DFT results

With harmonic transition-state theory on RPBE//rev-vdW-DF2, we obtain for Rh(CH2CHCH2)(ad) + H(ad) → Rh(ad) + CH3CHCH2(ad) on Rh(100) (remark: the saddle is only one stage's, and another may be higher; DFT didn't follow the whole path) a log10 k_fwd (s⁻¹ per site, unit coverages) at 200 °C of 6.8, a log10 k_fwd (s⁻¹ per site, unit coverages) at 300 °C of 8.0, a log10 k_fwd (s⁻¹ per site, unit coverages) at 400 °C of 8.8 and a log10 of the reverse rate coefficient in s⁻¹ per surface site at 300 °C, for unit coverages of the reacting species of 10.3.
With harmonic transition-state theory on optB88-vdW//rev-vdW-DF2, we obtain for the reaction Cu(acac)* + H* → Cu* + Hacac* on Al/Cu-terminated θ-CuAl2(101) (Hacac: acetylacetone (enol), acac: acetylacetonate) (remark: the same calculation in rev-vdW-DF2 missed its lab check on barriers; the surface itself rearranges; a lower path, on which other bonds change too, may exist; an earlier saddle may be higher) a log10 k_fwd (s⁻¹ per site, unit coverages) at 200 °C of -4.5, a log10 k_fwd (s⁻¹ per site, unit coverages) at 300 °C of -1.4, a log10 k_fwd (s⁻¹ per site, unit coverages) at 400 °C of 0.7 and a log10 of the reverse rate coefficient in s⁻¹ per surface site at 300 °C, for unit coverages of the reacting species of 6.7.